DFT-PBEsol predicts that the band of the bend of CH bonded to three Si (2 modes per cell) at the reacting site after the step PH3(g) → PH2* + H* (at the two atoms of one dimer (bare Si and bare C)) on clean Si(001)-2×1 (2.4 nm² cell) (remark: not checked against measurements; the product may have lower forms) has a surface-normal component of the infrared intensity per cell of 1.8 km/mol.